With r2SCAN+U+rVV10, we obtain for NaCo2O4 (space group P2_1/m, no. 11) a magnetization M of 0.00 Bohr magnetons per atom.

With r2SCAN, we obtain for Mn2AuTe6 (space group P21/c) an average volume per atom of 27.7 Å^3/atom.

Calculations on Lu2Ti2O5Se2 (space group Cmmm, no. 65) with r2SCAN yield an E_f of -3.04 eV/atom.

With r2SCAN+rVV10, we obtain for CsMgAlS3 (space group C222_1, no. 20) a magnetization M of 0.00 Bohr magnetons per atom.

With r2SCAN, we obtain for the (001) CaBe2Ge2-type TbIr2Si2 surface a surface energy per unit area of 1.85 J/m2.

Calculations on PtAsP (space group P2_13, no. 198) with r2SCAN yield an E_f of -0.68 eV/atom.

With r2SCAN, we obtain for Ba3SiTe5 (space group Pna21) a magnetization M of 0.00 Bohr magnetons per atom.

With r2SCAN, we obtain for the (331) ScPd2Sb surface (space group Fm-3m, no. 225) a work function φ of 4.31 eV.

Calculations on K8Tl3Nb2O6F9 (space group I4/mmm) with r2SCAN yield an E_f of -2.62 eV/atom.

With HSE06, we obtain for La6Sc4Ga5BO24 (space group I-4c2, no. 120) a computed E_gap of 4.50 eV.

Experiment gives BaF2 (Fm-3m) a formation enthalpy of -1200 kJ/mol (298 K). With r2SCAN, we obtain for cubic BaF2 (space group Fm-3m) an E_f of -4.18 eV/atom.

Calculations on K2Zn(N3)N (space group C2/m, no. 12) with r2SCAN+rVV10 yield a density of 2.64 g cm⁻³, an E_compound − E_competing phases of 105 meV atom⁻¹ and a cohesion energy of 3.38 eV/atom.

Calculations on Sc2Zr5GeS14 (space group P-1, no. 2) with r2SCAN yield a density of 3.42 g cm⁻³, an E_compound − E_competing phases of 27 meV atom⁻¹ and a cohesion energy of 5.44 eV/atom.

Calculations on Pb15GdAsS15 (space group R-3m, no. 166) with HSE06 yield a computed E_gap of 0.61 eV.

With a calculation of effective masses (r2SCAN on HSE06's structure, without spin-orbit coupling), we obtain for Li2InBS4 (space group Pc, no. 7) a vertical energy spacing from the valence band edge to the next band below of 0.11 eV.

Calculations on the (101) surface of (C3AsN3F8)3(C3AsN3IF7) (space group P1) with r2SCAN+rVV10 yield a surface energy per unit area of 0.12 J/m2.

Calculations on In15Mo8SbO48 (space group Cmm2, no. 35) with r2SCANh yield a computed E_gap of 0.64 eV.

Calculations on Li3AgBi4Se8 (space group R-3m, no. 166) with r2SCAN+rVV10 yield an acceptor ionisation energy in the hydrogen-like model of 1.8 meV, an acceptor Bohr radius of 46.2 angstrom, a hydrogenic donor binding energy of 0.5 meV, a donor Bohr radius of 165.1 angstrom and an ε_static (point-charge screening) of 86.0.

Calculations on Gd4NiHf2O12 (space group P1, no. 1) with r2SCAN yield a density of 8.21 g cm⁻³, an E_compound − E_competing phases of 132 meV atom⁻¹ and a cohesion energy of 6.77 eV/atom.

Calculations on CuGeAsTe (space group P2/m) with r2SCAN+rVV10 yield a density of 5.90 g cm⁻³, an E_compound − E_competing phases of 85 meV atom⁻¹, a cohesion energy of 3.44 eV/atom and a density of states at the Fermi energy of 0.32 per eV per atom.

With r2SCAN+U, we obtain for YCuO3 (space group Pnma, no. 62) a shear modulus of elasticity of 67 GPa and a Young's modulus of 174 GPa.

With r2SCAN+rVV10, we obtain for the (10-1) Li4Ca3Si2N6 surface (space group C2/c, no. 15) a surface energy per unit area of 0.89 J/m2.

Calculations on Pd8AsS (space group P-4) with RPBE yield a DFT-RPBE adsorption energy E_ads of H of -0.27 eV.

Calculations on ZrNbTe4 (space group P2/m) with r2SCAN+D4 yield an E_f of -0.76 eV/atom.